| Compound | Symmetry | Case | Theory | Remark | E_rel (reference: Cm ordering, 50% unlike pairs) [meV per atom] |
|---|---|---|---|---|---|
| W₄S₅Se₃ | Cm | ordered Cm structure with 35% unlike-atom pairs | GFN1-xTB (tight binding) | - | 1.667 |
| In₃As₂Sb | Cm | - | PBE+D2 | doubtful: it includes the strain energy of another functional's geometry | 5.808 |
| SnSSe | Cm | - | PBE+D3(BJ) | - | 4.733 |
| Ga2AlAs3 | Cm | - | PBE+D3(BJ) | doubtful: it includes the strain energy of another functional's geometry | -0.911 |
| In₃P₂As | Cm | ordered Cm structure with 44% unlike-atom pairs | GFN1-xTB (tight binding) | - | 2.162 |
| Ga₄In₄P₅As₃ | Cm | ordered Cm structure with 58% unlike-atom pairs | PET-MAD-S 1.6 (machine-learned potential) | - | -1.238 |
| InAl2Sb3 | Cm | Cm order with 44% unlike pairs | vdW-DF | doubtful: it includes the strain energy of another functional's geometry | 5.064 |
| W₄S₃Se₅ | Cm | ordered Cm structure with 40% unlike-atom pairs | GFN1-xTB (tight binding) | - | 3.587 |
| Zn₂MgO₃ | Cm | ordered Cm structure with 39% unlike-atom pairs | rigid-ion Morse (force field) | - | 0.498 |
| AlGaN₂ | Cm | ordered Cm structure with 44% unlike-atom pairs | B3LYP | doubtful: it includes the strain energy of another functional's geometry | 1.072 |
| InGa2N3 | P3m1 | - | GFN1-xTB (tight binding) | - | 22.69 |
| Sn₃Si₅Ge₈ | Cm | ordered Cm structure with 29% unlike-atom pairs | revPBE | doubtful: it includes the strain energy of another functional's geometry | 7.851 |